Simulation summary

1. W2MoVO8 (Cmmm), (010) surface, 3.4 Å film: DFT (r2SCAN) (remark: doubtful) net spin moment 0.48 Bohr magnetons per atom
2. Sb1 Se4 Ti1 (No. 12), two-dimensional structure, 3 layers: HSE06+D3(BJ) DOS within ~0.2 eV of EF 0.281 states/eV per atom
3. Co2 Ge2 Y1 (No. 67), point defect Pd_Co (5-fold site), 1 in 12: DFT (r2SCAN) lattice parameter a 5.684 Å, lattice parameter b 5.691 Å, cell length c 9.710 Å, doped-site bond distance d_avg, averaged over the 5 nearest neighbours 2.501 Å, change in average atomic volume 1.606 %
4. Ag2 Al2 Y1(110) surface (No. 129), 8.5 Å film: DFT (LDA) (remark: doubtful: it includes the strain energy of another functional's geometry) surface energy 1.45 J/m²
5. Ca5Ir3O12 (No. 189), bismuth-on-iridium substitution, 1 of 6 replaced: DFT (LDA) DOS within ~0.4 eV of EF 0.504 states/eV per atom
6. Ba1 Ir1 Zr1(100) surface (No. 129), 9.3 Å film: hybrid DFT (HSE06) theoretical E_gap 0.00 eV
7. Ga4BAs4Sb (R3m), (11-20) surface, 5.9 Å film: DFT (r2SCAN) avg. NN distance rNN 2.318 Å, slab thickness between the outermost nuclei 5.069 Å, shortest nearest-neighbor distance 1.734 Å
8. Hf3Pd4Bi2Sb2 (Fmm2), Sc substituting for Hf (site 2 of 2), 1 in 9: hybrid DFT (HSE06) theoretical largest gap near EF 0.336 eV, theoretical energy gap between occupied and unoccupied states 0.000 eV
9. Y3Pt2Ni (P4/mmm): DFT (r2SCAN) DOS within ~0.2 eV of EF 0.536 states/eV per atom
10. B1 Nb1 W1(100) surface (No. 63), 4.9 Å film: DFT-PBEsol DOS within ~0.2 eV of EF 0.862 states/eV per atom
11. Sn1 Ta3 (No. 223), point defect As_Sn, 1 in 8: TM DOS within ~0.4 eV of EF 0.909 states/eV per atom
12. Ba8 Cu1 Pd3 (No. 166), point defect Ni_Pd, 1 in 6: r²SCAN+rVV10 substitution energy E_sub 1.59 eV